Computed values

DFT (PBEsol) gives Hf2 La2 O5 Se2 (I4/mmm, No. 139) (+1.5% (001) biaxial strain, out-of-plane dimension fixed) (remark: doubtful: two programs disagree under PBEsol) an energy relative to the unstrained cell of 7.141 meV/atom.
PET-OMat-S (machine-learned potential) gives the U-Co-Al compound UCoAl (P-62m, No. 189) (biaxially strained by +2.25% in the (0001) plane) an energy relative to the unstrained cell of 6.391 meV/atom and a mean in-plane stress, positive in tension of 2.606 GPa.
r2SCAN+rVV10 predicts that CuAl2-type iron distannide (biaxially strained by -1.6% in the (001) plane) (remark: doubtful) has an energy relative to the unstrained cell of 5.831 meV/atom and a mean in-plane stress, positive in tension of -3.188 GPa.
SevenNet-0 (machine-learned potential) gives the Co-Ag-Ir compound Co2Ag2Ir3 (Cm, No. 8) (+1.6% (001) biaxial strain, out-of-plane dimension fixed) (remark: doubtful: it relaxed to a cell whose proportions differ from the given one's by over 8%) an energy relative to the unstrained cell of 8.002 meV/atom and a mean in-plane stress, positive in tension of 5.315 GPa.
DFT (r2SCAN) gives baddeleyite-type hafnium(IV) oxide (+4.5% shear, axes [010] and [001]) an energy relative to the unstrained cell of 7.515 meV/atom and a shear stress of 4.652 GPa.
MACE-MPA-0 (machine-learned potential) predicts that the barium strontium gold oxide Ba3SrAu2O (C2/m, No. 12) (+1% axial strain along [010] at fixed cross-section) has an energy relative to the unstrained cell of 0.513 meV/atom and a uniaxial stress, positive in tension of 0.484 GPa.
SevenNet-0 (machine-learned potential) predicts that the barium strontium titanium oxide BaSr2Ti3O9 (P-3m1, No. 164) (+2.4% axial strain along [11-20] at fixed cross-section) has an energy relative to the unstrained cell of 6.445 meV/atom and a uniaxial stress, positive in tension of 6.726 GPa.
vdW-DF2 predicts that Pt2Co3Ni2Al7 (P2/m) (+1.5% shear strain between [010] and [100]) (remark: doubtful) has an energy relative to the unstrained cell of 0.803 meV/atom and a shear stress of 1.298 GPa.
SevenNet-l3i5 (machine-learned potential) predicts that ditantalum pentoxide (C2/m, No. 12) (biaxially strained by -2.25% in the (010) plane) has an energy relative to the unstrained cell of 7.274 meV/atom and a mean in-plane stress, positive in tension of -2.797 GPa.
CHGNet 0.3.0 (machine-learned potential) gives the La-Pd-Ag compound La2Pd2Ag (Cmmm, No. 65) (-3% (001) biaxial strain, out-of-plane dimension fixed) an energy relative to the unstrained cell of 22.95 meV/atom and a mean in-plane stress, positive in tension of -5.353 GPa.
r2SCAN+D3(BJ) gives S1 Se2 (P1, No. 1) (biaxially strained by -2.4% in the (001) plane) an energy relative to the unstrained cell of 2.600 meV/atom and a mean in-plane stress, positive in tension of -0.549 GPa.
GFN1-xTB (tight binding) predicts that r-boron nitride (+4.5% shear, axes [1-100] and [11-20]) has an energy relative to the unstrained cell of 17.53 meV/atom and a shear stress of 13.50 GPa.
WC gives the lead cadmium tin sulfide Pb2CdSnS4 (P4mm, No. 99) (biaxially strained by +1% in the (001) plane) an energy relative to the unstrained cell of 2.296 meV/atom and a mean in-plane stress, positive in tension of 1.541 GPa.
SevenNet-0 (machine-learned potential) gives Zn5Ir6Al (Immm) (+1% uniaxial strain along [100]) an energy relative to the unstrained cell of 0.580 meV/atom and a uniaxial stress, positive in tension of 1.456 GPa.
PET-OMat-S+D3(BJ) (machine-learned potential) predicts that Al1 Ga1 S2 Se1 (Cmc21, No. 36) (biaxially strained by +1.6% in the (010) plane) has an energy relative to the unstrained cell of 5.216 meV/atom and a mean in-plane stress, positive in tension of 2.479 GPa.
MEAM (force field) gives MnCoFe2 (P4/mmm) (+1.5% uniaxial strain along [001], other dimensions held) an energy relative to the unstrained cell of 1.906 meV/atom and a uniaxial stress, positive in tension of 3.386 GPa.
DFT (PBEsol) predicts that Ge1 Si13 (Cm, No. 8) (uniaxial strain ∥ [010]: -1.6%) has an energy relative to the unstrained cell of 2.606 meV/atom and a uniaxial stress, positive in tension of -2.574 GPa.
PET-OMat-S (machine-learned potential) gives RhCo6 (C2/m) (+1.5% biaxial strain in the (001) plane, other dimensions held) an energy relative to the unstrained cell of 6.680 meV/atom and a mean in-plane stress, positive in tension of 6.121 GPa.
DFT (r2SCAN) gives sodium lanthanum titanate (P4/mmm, No. 123) (uniaxial strain ∥ [110]: -1.6%) an energy relative to the unstrained cell of 2.670 meV/atom and a uniaxial stress, positive in tension of -4.339 GPa.
SevenNet-0 (machine-learned potential) predicts that B2 O6 Pt1 Sr1 (R-3, No. 148) (biaxially strained by -2.4% in the (0001) plane) has an energy relative to the unstrained cell of 8.714 meV/atom and a mean in-plane stress, positive in tension of -4.889 GPa.
DFT (r2SCAN) gives S1 Se1 Te1 Zn3 (Imm2, No. 44) (uniaxial strain ∥ [010]: -3%) an energy relative to the unstrained cell of 5.695 meV/atom and a uniaxial stress, positive in tension of -2.600 GPa.
rVV10 gives Ge2 O6 Pb1 Sr1 (Fm-3m, No. 225) (+1.5% axial strain along [111] at fixed cross-section) an energy relative to the unstrained cell of 2.508 meV/atom and a uniaxial stress, positive in tension of 4.731 GPa.
MEAM (force field) gives the Ti-Co compound Ti3Co5 (Cmmm, No. 65) (uniaxial strain ∥ [001]: +0.5%) an energy relative to the unstrained cell of 0.068 meV/atom and a uniaxial stress, positive in tension of 0.371 GPa.
MACE-MPA-0 (machine-learned potential) predicts that ordered MgTiIrIn0.5Al0.5 (P-4m2, No. 115) (biaxially strained by +0.5% in the (001) plane) has an energy relative to the unstrained cell of 0.231 meV/atom and a mean in-plane stress, positive in tension of 0.458 GPa.